Simulation summary

* WMoCr4 (F-43m): r²SCAN interband part of Im ε(ω) at a photon energy of 3 eV 26, interband part of Im ε(ω) at a photon energy of 5 eV 14
* Ta2Nb2C3 (C2/m): r²SCAN interband part of Im ε(ω) at a photon energy of 0.5 eV 34, interband part of Im ε(ω) at a photon energy of 0.75 eV 33, interband part of Im ε(ω) at a photon energy of 1 eV 32, interband part of Im ε(ω) at a photon energy of 1.25 eV 28, interband part of Im ε(ω) at a photon energy of 1.5 eV 27, interband part of Im ε(ω) at a photon energy of 2 eV 21